Calculated properties

a mean-field microkinetic model on r2SCAN+rVV10//rev-vdW-DF2 (worse than guessing on published processes) gives thermal ALD of TiN on N/Ti-terminated TiN(100) from TiCpCl3, then H2, then NH3 (doses: 10 Pa for 2 s then 100 Pa for 10 s then 100 Pa for 10 s, with 5 s purges) (remark: this model missed its lab check; the model lacks some of a nitride's states, so a lack of growth may be false; the model has no sink for the precursor's carbon, so any that stays limits growth; no growth of TiN; that may be false, as this functional puts deposition too far uphill) a net N growth per cycle (400 °C) of 0.021 atoms/nm² and a net Ti growth per cycle (400 °C) of 0.021 atoms/nm².